DFT results

* Σ11 (554)/(-1-18)[1-10] asymmetric tilt grain boundary in fcc Al: r²SCAN nearest-neighbor Al-Al distance (shortest) 2.59 Å